Simulation summary

SCAN+rVV10 gives KAlSiO4 in I-4 a hole effective mass (harmonic mean over directions) of 2.433 m0.
HISS predicts that WMoIrCo in Pmmm (+2.4% (001) biaxial strain, out-of-plane dimension fixed) has a D(E) averaged from about 0.2 eV below to about 0.2 eV above EF of 0.354 states/eV per atom, an avg. Fermi velocity vF of 8.093 10⁵ m/s, a strain-induced change in total energy of 37.02 meV atom⁻¹ and a direction-averaged in-plane stress σip (positive for tension) of 17.32 GPa.
WC gives Nb3Ru4Cu in I4/mmm a D(E) averaged from about 0.2 eV below to about 0.2 eV above EF of 0.361 states/eV per atom.
PET-OMat-S+D3(BJ) (machine-learned potential) predicts that Y2In2Se5S in Cm (-1.5% [001] uniaxial strain) has a strain-induced change in total energy of 0.943 meV atom⁻¹ and a stress along the uniaxial loading direction (positive for tension) of -0.748 GPa.
DFT (PBEsol) gives Cs2RbK3TeS2Se3 in P1 a compression modulus of 15 GPa.
hybrid DFT (HSE06) gives PdCo8 in I4/mmm (remark: doubtful: the cell isn't fully relaxed) a computed band gap of 0.0 eV.
DFT (PBEsol) gives CoGa2Se4 in I-42m (+1.5% (001) biaxial strain) a net magnetization of 0.0 μB per atom.
rVV10 gives CuSeO3 in P-1 (at a pressure of 2 GPa) (remark: not the ground state; without LO-TO splitting) a highest-frequency Γ mode without LO–TO splitting of 726 1/cm.